Simulation summary

We ran HSE06 (CP2K, on a learned potential's structure, auxiliary basis: admm-tz2p) on P hopping along Si³⁺-O-Si³⁺ at a Si(110)/SiO2 interface, model C (across 19: Si-O-Si 138°) and found that its E_final − E_initial for the jump is -0.02 eV.